Calculated properties

H interstitial near the a-SiO2/β-Ga2O3(010) interface, 0.6 Å into the amorphous SiO2 from interface 2, bonded to 1 O at charge +1, bonded to 1 Ga at charge -1 by HSE06 (remark: one site in one model; shallow levels aren't counted) → stable charge with the Fermi level at the VBM of β-Ga2O3 1 e, stable charge with the Fermi level at the CBM of β-Ga2O3 -1 e
an O vacancy with added N near the interface of amorphous Al2O3 on β-Ga2O3(-201), 1.1 Å into the β-Ga2O3 from interface 1 by HISS (remark: one site in one model; shallow levels aren't counted) → stable charge with the Fermi level at the VBM of β-Ga2O3 1 e, stable charge with the Fermi level at the CBM of β-Ga2O3 -1 e